r2SCAN predicts that substitutional As on the Ge site neighboring the H interstitial in tetragonal GeO2 (charge 0, C1 symmetry, atom: the defect's H, with 1 O as neighbours) has a single-atom (Einstein) wavenumber (stiffest axis, with all other atoms held) of 3314 cm-1, a single-atom (Einstein) wavenumber (middle axis, with all other atoms held) of 1290 cm-1 and a single-atom (Einstein) wavenumber (softest axis, with all other atoms held) of 705 cm-1.
r2SCAN gives Al on Ga's site next to interstitial N in wurtzite GaN in P63mc (charge 0, C1 symmetry, atom: the defect's Al, with 5 N as neighbours) a single-atom (Einstein) wavenumber (stiffest axis, with all other atoms held) of 511 cm-1, a single-atom (Einstein) wavenumber (middle axis, with all other atoms held) of 476 cm-1 and a single-atom (Einstein) wavenumber (softest axis, with all other atoms held) of 393 cm-1.
RPBE at r2SCAN's lattice predicts that substitutional F on the C site neighboring substitutional vanadium on the Si site in 4H-SiC (4H polytype, charge +3, Cs symmetry, atom: the defect's F, with 3 Si as neighbours) has a single-atom (Einstein) wavenumber (stiffest axis, with all other atoms held) of 255 cm-1.
r2SCAN predicts that Al on La's site next to a vacancy of O in hexagonal La2O3 in P-3m1 (charge +2, at a 6-fold site of O, 4-fold site of O and a 4-fold site of O, C1 symmetry, atom: the defect's Al, with 4 O as neighbours) has a single-atom (Einstein) wavenumber (stiffest axis, with all other atoms held) of 500 cm-1, a single-atom (Einstein) wavenumber (middle axis, with all other atoms held) of 478 cm-1 and a single-atom (Einstein) wavenumber (softest axis, with all other atoms held) of 444 cm-1.